First-principles data

clean Co(0001) surface, O atom (bonded to N, and to Co of the surface) of intact adsorbed N2O, adsorbed at a surface density of 1.19 × 10¹⁴ per cm²
functional: r²SCAN+rVV10
remark: at best metastable, as a reacted form is lower
bonded O–N distance: 1.37 Å
O–Co bond length to the surface: 1.86 Å
Δz above the uppermost heavy atom of the adsorbate-free surface: 2.0 Å

β-Si3N4 (0001) facet functionalized with NH2 at 6.0/nm² and NH at 6.0/nm², O atom (in C2CoNO3; bonded to N) of the adsorbed product of the step Co(CO)3(NO) → Co(CO)2(NO)* + CO, adsorbed at a surface density of 0.67 × 10¹⁴ per cm²
functional: r²SCAN+rVV10
remark: the product may have lower forms
bonded O–N distance: 1.17 Å
Δz above the uppermost heavy atom of the adsorbate-free surface: 2.4 Å